First-principles data

Formula, Symmetry, Theory, Electron-phonon resistivity at 300 K [μΩ·cm]
TiAl4, R-3m, DFT (PBEsol), 15.2
Ta3ZrN4, P-6m2, DFT (r2SCAN), 28.8
Ru3Rh2Ag, P3m1, DFT (PBEsol), 15.2
Zr2AgZn, Pmm2, DFT (PBEsol), 39.5
HfRhPtZn, I-4m2, DFT (PBEsol), 8.5
IrPtCu2, P4mm, DFT (PBEsol), 14.8
CaAg4Zn2, I4/mmm, DFT (PBEsol), 11.0
CaNiZn, Imma, DFT (PBEsol), 22.6
Mo5W, P4/mmm, DFT (PBEsol), 5.9
MgAgInSn, P3m1, DFT (r2SCAN), 21.2
Ru3ZnAl4, Pmmm, DFT (r2SCAN), 11.1
W2MoSi, P42/mmc, DFT (PBEsol), 13.6
Ti2MoCu6, P6/mmm, DFT (r2SCAN), 21.3
Zr4C3O, Cmmm, DFT (PBEsol), 16.3
WPt3, I4/mmm, DFT (PBEsol), 17.0
Ta2NbC3, P4/nmm, DFT (PBEsol), 17.5